Crystal & Case & Method & Result \\
\hline
gaseous SiCl2(NMe2)⁻ & singlet, anion of: dichloro(dimethylamido)silicon & ωB97X-D3(BJ) & shortest Si-Cl distance (center to ligand) 2.211 Å; longest Si-Cl distance (center to ligand) 2.256 Å; Si-N distance 1.773 Å; Cl-Si-Cl angle 95 degrees; smallest Cl-Si-N angle 98 degrees; largest Cl-Si-N angle 99 degrees \\
gaseous SiCl3(OSiMe3) & name: trichloro(trimethylsiloxy)silane & ωB97X-D3(BJ) & shortest Si-Cl distance (center to ligand) 2.022 Å; longest Si-Cl distance (center to ligand) 2.034 Å; Si-O distance (center to ligand) 1.592 Å; smallest Cl-Si-Cl angle (at the central atom) 108 degrees; largest Cl-Si-Cl angle (at the central atom) 109 degrees; smallest Cl-Si-O angle (at the central atom) 110 degrees \\
gaseous SiCl2(NH2)⁻ & singlet, anion of: amidodichlorosilicon & ωB97X-D3(BJ) & shortest Si-Cl distance (center to ligand) 2.206 Å; longest Si-Cl distance (center to ligand) 2.263 Å; Si-N distance 1.776 Å; Cl-Si-Cl angle 96 degrees; smallest Cl-Si-N angle 95 degrees; largest Cl-Si-N angle 100 degrees \\
gaseous SiCl3(dmp)⁻ & doublet, anion of: trichloro(3-dimethylaminopropyl)silane & ωB97X-D3(BJ) & shortest Si-Cl distance (center to ligand) 2.152 Å; longest Si-Cl distance (center to ligand) 2.322 Å; Si-C distance (center to ligand) 1.901 Å; Si-N distance 2.794 Å; smallest C-Si-Cl angle 95 degrees; largest C-Si-Cl angle 100 degrees \\
gaseous SiCl3(OPh)⁻ & doublet, anion of: trichloro(phenoxy)silane & ωB97X-D3(BJ) & shortest Si-Cl distance (center to ligand) 2.127 Å; longest Si-Cl distance (center to ligand) 2.253 Å; Si-O distance 1.679 Å; smallest Cl-Si-Cl angle 98 degrees; largest Cl-Si-Cl angle 158 degrees; smallest Cl-Si-O angle 93 degrees \\
gaseous SiCl3(Me-amd) & name: trichloro(N,N'-dimethylacetamidinato)silane & ωB97X-D3(BJ) & shortest Si-Cl distance (center to ligand) 2.068 Å; longest Si-Cl distance (center to ligand) 2.111 Å; shortest Si-N distance (center to ligand) 1.794 Å; longest Si-N distance (center to ligand) 1.962 Å; smallest Cl-Si-Cl angle 97 degrees; largest Cl-Si-Cl angle 115 degrees \\
gaseous SiCl2(NHtBu)⁻ & singlet, anion of: (tert-butylamido)dichlorosilicon & ωB97X-D3(BJ) & shortest Si-Cl distance (center to ligand) 2.208 Å; longest Si-Cl distance (center to ligand) 2.287 Å; Si-N distance 1.771 Å; Cl-Si-Cl angle 96 degrees; smallest Cl-Si-N angle 93 degrees; largest Cl-Si-N angle 100 degrees \\